Computed values

RPBE predicts that the (010) surface of NbSi in Cmcm has a RPBE E_ads(N₂, molecular) of -0.63 eV. RPBE gives Pr₃CuSi₂(101) surface in Pnma, orthorhombic a RPBE E_ads(N₂, molecular) of -1.56 eV. RPBE gives ordered Hf₀.₇₅Ti₀.₂₅C(100) surface in Pm3̄m, cubic a RPBE E_ads(N₂, molecular) of -0.11 eV. RPBE gives Zr₂Co₂Zn(201) surface in P4/mbm, tetragonal a RPBE E_ads(N₂, molecular) of -0.74 eV. RPBE gives La₃Pt₂Cu(101) surface in Pnma, orthorhombic a RPBE E_ads(N₂, molecular) of -1.52 eV. RPBE predicts that Ca₄In₂N(101) surface in I4₁/amd, tetragonal has a RPBE E_ads(N₂, molecular) of -0.22 eV. RPBE predicts that Hf₄N₃(101̄1) surface in R3m, rhombohedral has a RPBE E_ads(N₂, molecular) of -3.11 eV. RPBE gives CoNi₈(301) surface in I4/mmm, tetragonal a RPBE E_ads(N₂, molecular) of -0.17 eV. RPBE gives CaIrAl₄Si₂(102) surface in P4/mmm, tetragonal a RPBE E_ads(N₂, molecular) of -0.10 eV. RPBE gives LaCu₄Si₂(041) surface in Cmmm, orthorhombic a RPBE E_ads(N₂, molecular) of -0.13 eV. RPBE predicts that D03 triiron aluminide(110) surface has a RPBE E_ads(N₂, molecular) of -0.35 eV. RPBE predicts that MnRu₄Ga₃(114) surface in I4/mmm, tetragonal has a RPBE E_ads(N₂, molecular) of -0.47 eV. RPBE gives the (103) surface of YFe2B2 in I4/mmm a RPBE E_ads(N₂, molecular) of -0.68 eV. RPBE gives TmRu₃B₂(101̄0) surface in P6/mmm, hexagonal a RPBE E_ads(N₂, molecular) of -1.12 eV. RPBE gives NaTl-type LiZn(110) surface in Fd3̄m, cubic a RPBE E_ads(N₂, molecular) of -0.08 eV. RPBE predicts that Zr₂NiGa₃(201̄) surface in Cm, monoclinic has a RPBE E_ads(N₂, molecular) of -0.47 eV.